| Crystal | Space group | Case | Theory | Remark | Result |
|---|---|---|---|---|---|
| Ni_i in amorphous Ta3N5 | - | defect charge 0, ensemble average over cells | r2SCAN meta-GGA | a learned potential made the glass; an electronic state is unsure | Bader charge of nickel (Ni) at the saddle point of the diffusion hop 0.41 e; total magnetic moment at the transition state of migration 0.0 Bohr magnetons; distance between Ni and the closest neighboring atom in the activated state of migration 1.88 Å; strain energy of the glass at the transition state of migration 0.98 eV |
| Ni_i in amorphous In2O3 | - | defect charge +3, ensemble average over cells | r2SCAN meta-GGA | a learned potential made the glass | Bader charge of nickel (Ni) at the saddle point of the diffusion hop 1.21 e; total magnetic moment at the transition state of migration 1 Bohr magnetons; distance between Ni and the closest neighboring atom in the activated state of migration 1.73 Å; strain energy of the glass at the transition state of migration 5.24 eV |
| interstitial Ni atom in normal-density a-SiO2 generated by bond switching | - | charge +2 e, most stable site in each amorphous cell, cell-averaged | r2SCAN meta-GGA | the glass is a bond-switching model | atoms-in-molecules (AIM) charge on Ni 1.35 e; M_tot 2 Bohr magnetons |
| VN | P-6m2 | Ni migration by the vacancy mechanism, on N's site, paired with a vacancy of N | r2SCAN meta-GGA | - | Q_Bader(Ni), lowest-energy state -1.07 e; magnetic moment of the nickel atom in the minimum-energy configuration 0 Bohr magnetons; ΔV_rel (ground state) 9.5 Å³; shortest Ni–N interatomic distance in the most stable configuration 1.96 Å; shortest Ni–V interatomic distance in the most stable configuration 2.07 Å |
| added Ni atom in organosilicate glass (SiCOH), methyl-to-silicon ratio 2:3 | - | defect charge 0, ensemble average over cells | r2SCAN meta-GGA | the glass is a bond-switching model; a saddle is unconfirmed | Bader charge of nickel (Ni) at the saddle point of the diffusion hop 0.22 e; strain energy of the glass at the transition state of migration 0.47 eV |